First-principles data

1. amorphous 1:3:2 indium-gallium-zinc oxide, O atom (bonded to 1 In and 2 Ga; 3.39 Å from the defect) at interstitial H (charge -1; as a hydroxyl; nearest metals Ga at 2.3 Å, Zn at 2.5 Å, Zn at 3.0 Å, In at 3.2 Å and Zn at 3.4 Å): LAK on r²SCAN geometries (remark: such values missed their lab check; a learned potential made the glass; metals trap two of the electrons, and in HSE06 such forms are almost never as stable as charge +1) ¹⁷O QCC (C_Q) -3.59 MHz
2. gaseous P(iPr)Cl2, name: dichloro(isopropyl)phosphine: binary-encounter-Bethe (BEB) theory on Hartree-Fock orbitals with an ωB97M-V threshold (remark: this method missed its lab check) total electron-impact ionization cross section at the peak 17.1 Å²
3. a-InGaZnO4 terminated by OH at an areal density of 6.9 nm⁻², band of the antisymmetric Zn-O stretch of O bonded to two Zn and Zr (one mode per cell) at the reacting site before the step O-ZrCl3* + H2O → O-ZrCl2(OH)* + HCl (earlier: ZrCl4 binds at O-H and loses Cl as HCl), supercell cross-section 1.2 nm²: PBEsol (remark: not checked against measurements; one small patch, and a learned potential made the glass; other bonds also changed, which the equation doesn't show; less sure, as it couples to atoms that were held) IR band intensity per simulation cell (electric field along the surface normal) 0.6 km/mol
4. dissociation of adsorbed CH3CCHC into adsorbed CH2CCHC and H on Rh(100): optB88-vdW//rev-vdW-DF2 (remark: the same calculation in rev-vdW-DF2 missed its lab check) activation barrier relative to the adsorbed reactant 0.71 eV
5. cubic SrTiO3 (Pm-3m), As on O's site, with the pure elements as reservoirs: r²SCAN with HSE06 band edges (remark: not checked against measurements) defect formation enthalpy with the Fermi energy at midgap 5.30 eV, stable charge state q at midgap E_F 5 e
6. amorphous Al2O3 on bixbyite In2O3(001), added Cl atom (bonded to 2 Al at 2.19 to 2.43 Å with an angle of 116°; 2.1 Å into the amorphous Al2O3 from the interface) at an O vacancy with added Cl (charge +1; 2.1 Å into the amorphous Al2O3 from the interface) in a stack: r²SCAN ΔSCF on HSE06 geometries (remark: atoms' shifts narrowly missed their lab check; one small model of the interface; includes a wider rearrangement of the stack) core-level Cl 2p3/2 binding energy (from the valence band maximum of bixbyite In2O3, calibrated to one measured line) 197.19 eV
7. wurtzite GaN (P63mc), Mo on Ga's site, charge +2, spin 1/2, about Cs symmetry, nucleus: Ga with 4 N at 1.92 to 2.03 Å, 3.22 Å from the atom with the most spin, mean of 2 alike: DD-PBE0 on HSE06 geometries (remark: the isotropic part lacks core polarization) ⁶⁹Ga isotropic hyperfine coupling 76.9 MHz, b(⁶⁹Ga) (axial hf term, A∥ = a + 2b) 4.81 MHz
8. monoclinic hafnium oxide (P21/c, no. 14), Cu_i–Al_Hf center, charge -1, spin 1/2, about C1 symmetry, nucleus: Cu with 2 O at 1.92 to 1.95 Å, 1 Al at 2.53 Å and 3 Hf at 2.60 to 2.84 Å, part of the defect and with the most spin: PBEsol on HSE06 geometries (remark: transition-metal guests' couplings missed their lab check; this charge is never the stable one) ⁶³Cu isotropic hyperfine constant 1743 MHz, anisotropic part (A∥ − A_iso)/2 of the ⁶³Cu hyperfine interaction 45.9 MHz
9. the reaction AlH3(N(CH3)3)* → AlH2(N(CH3)3)* + H* on Al/Cu-terminated η2-CuAl(001) (axes b < c < a): r²SCAN+rVV10//rev-vdW-DF2 (remark: the same calculation in rev-vdW-DF2 missed its lab check) activation barrier relative to the adsorbed reactant 0.73 eV, E_TS − E(gas-phase reactant) -1.75 eV
10. bare Ti(0001) substrate, ordered monolayer of the thiol C12H26S (R-SH → RS* + ½ H2, R = dodecyl): optB88-vdW on rev-vdW-DF2 geometries (remark: not checked against measurements; r2SCAN+rVV10's magnetism here may be an artefact; a small difference, which magnifies errors; at one density or more, without spin, though the layer may be magnetic) differential reaction energy per molecule from 3.85 to 4.49 molecules/nm² (negative = favorable) -3.5 eV, differential reaction energy per molecule from 4.49 to 5.39 molecules/nm² (negative = favorable) -4.5 eV
11. bare amorphous Al2O3, Cl atom (bonded to Si, and to Al of the surface) of intact adsorbed SiMe3Cl, coverage 0.90 per nm²: r²SCAN+rVV10 (remark: one small patch, and a learned potential made the glass; at best metastable, as a reacted form is lower) r(Cl-Si) 2.16 angstrom, Cl–Al bond length to the surface 2.43 angstrom, z coordinate relative to the highest non-hydrogen atom of the slab without adsorbate 1.9 angstrom
12. two-Si-backed N dangling-bond trap near Si3N4 on polar-face Al0.25Ga0.75N, 4.8 Å into the amorphous Si3N4 from interface 2, the N face, (000-1), of Al0.25Ga0.75N against Si3N4, total charge 0, reaction: N-H + H′2 → N-H′ + HH′: r²SCAN+rVV10 (remark: one path at one site in one model; not checked against measurements) energy of the final state relative to the initial state 0.00 eV